Simulation summary

## MgSe2Te2Zn3 in Cmm2, No. 35
r²SCAN results
formation energy: -0.8 eV/atom